Calculated properties

When GeSi5C6 (space group P3m1) (under uniaxial strain of +3% in the [11-20] direction) is calculated with GFN1-xTB (tight binding), the hole mass (harmonic mean over directions) is 0.903 m_e, the energy relative to the unstrained cell is 10.54 meV/atom and the uniaxial stress, positive in tension is 9.755 GPa.
When NbVO5 (niobium vanadium oxide) (space group Cm) (-3.6% biaxial strain parallel to (001)) is calculated with GGA-PBE (remark: doubtful), the hole mass (harmonic mean over directions) is 1.914 m_e.
When Mo3WS8 (space group Pmm2) (-0.8% biaxial strain in the (010) plane) is calculated with GFN1-xTB (tight binding) (remark: doubtful: it relaxed to a cell whose proportions differ from the given one's by over 8%), the hole mass (harmonic mean over directions) is 0.998 m_e, the energy relative to the unstrained cell is 1.413 meV/atom and the mean in-plane stress, positive in tension is -1.636 GPa.
Measurements on unstrained Si (Fd-3m) find a hole mass of 0.5 m_e (density-of-states). When hexagonal diamond Si (space group P63/mmc) (+0.5% biaxial strain in the (10-10) plane) is calculated with GGA-PBEsol (remark: doubtful: the gap is so narrow that the bands may be inverted), the hole mass (harmonic mean over directions) is 0.260 m_e.
We ran GGA-PBEsol on PbZrO3 (lead zirconium oxide) (space group Amm2) (+1.6% (010) biaxial strain, out-of-plane dimension fixed) and found that its hole mass (harmonic mean over directions) is 0.623 m_e, its energy relative to the unstrained cell is 5.905 meV/atom and its mean in-plane stress, positive in tension is 4.349 GPa.
We ran DFT-LDA on Li2BiNbO6 (lithium bismuth niobium oxide) (space group R3) (under uniaxial strain of +0.5% in the [0001] direction) (remark: doubtful) and found that its hole mass (harmonic mean over directions) is 2.186 m_e.
We ran r2SCAN+D3(BJ) on PaOBr3 (space group C2/m) (+2.4% shear strain between [100] and [010]) (remark: doubtful) and found that its hole mass (harmonic mean over directions) is 2.131 m_e.
When ScInO3 (space group R3c) (at 12 GPa) is calculated with GGA-PBEsol, the hole mass (harmonic mean over directions) is 1.873 m_e.
When SnGeSi2O8 (space group P3) is calculated with GGA-PBE (remark: doubtful), the hole mass (harmonic mean over directions) is 2.764 m_e.
We ran r2SCAN meta-GGA on a two-dimensional (2D) nanosheet of TlI (thallium iodide) (strained +0.5% along both in-plane axes) and found that its hole mass (harmonic mean over directions) is 0.370 m_e.
In experiments on GaP (F-43m), the hole mass is 0.5 m_e (zincblende, 300 K). When cubic GaP is calculated with mBJ, the hole mass (harmonic mean over directions) is 0.283 m_e.
We ran revPBE on CsSnClI2 (space group Pmmm) (-1% uniaxial strain along [010]) and found that its hole mass (harmonic mean over directions) is 0.440 m_e, its energy relative to the unstrained cell is 0.616 meV/atom and its uniaxial stress, positive in tension is -0.404 GPa.